Simulation summary

Au<sub>4</sub>AgIn (space group Cmmm) by PBEsol => density of states within about 0.2 eV of the Fermi level 0.282 states/eV per atom
Zr<sub>3</sub>GeAs (space group Cmcm) by r2SCAN+D3(BJ) => density of states within about 0.2 eV of the Fermi level 0.665 states/eV per atom
TaNiGe (space group P-62m) by HSE06 => density of states within about 0.2 eV of the Fermi level 0.379 states/eV per atom
TiNi<sub>3</sub> (space group I4/mmm) by TPSS => density of states within about 0.2 eV of the Fermi level 0.775 states/eV per atom, mean Fermi velocity 2.264 10⁵ m/s
Hf2MnOs3 (space group R-3m) by mBEEF => density of states within about 0.2 eV of the Fermi level 0.674 states/eV per atom, spin polarisation near the Fermi level -3.51 %, largest spin moment on one atom 3.054 μB
zinc blende cobalt mononitride by BLYP => density of states within about 0.2 eV of the Fermi level 0.785 states/eV per atom, mean Fermi velocity 4.672 10⁵ m/s
CoFe2Se4 (space group C2/m) by PBEsol+SOC => density of states within about 0.2 eV of the Fermi level 0.843 states/eV per atom, largest spin moment on one atom 1.089 μB, largest orbital moment on one atom, in size 0.034 μB
FeCo<sub>4</sub>Pt (space group P6/mmm), strained +4.5% in shear between [0001] and [11-20] by PBEsol+SOC => density of states within about 0.2 eV of the Fermi level 0.823 states/eV per atom, largest spin moment on one atom 2.676 μB, largest orbital moment on one atom, in size 0.077 μB